Computed values

Task: estimate the DFT-HSE06 result for the (11-20) facet of Ni3GeSi (space group #187) (9.5 Å thick).
Answer: density of states within about 0.2 eV of the Fermi level 0.393 states/eV per atom

Task: estimate the HSE06+D3(BJ) result for an ultrathin sheet of Co2AsTe2 (space group #194) (1L).
Answer: calculated band gap 0.00 eV

Q: What does MS-PBEl give for the (100) facet of Mg8Bi (space group #139) (9.7 Å thick)?
A: The work function is 3.46 eV.

Task: estimate the SevenNet-l3i5 (machine-learned potential) result for Ti5MoZn4 (space group #123).
Answer: elastic constant C44 50.24 GPa, Poisson's ratio (Hill average) 0.386, longitudinal speed of sound in a polycrystal 4.973 km/s, transverse speed of sound in a polycrystal 2.145 km/s and elastic Debye temperature 287.9 K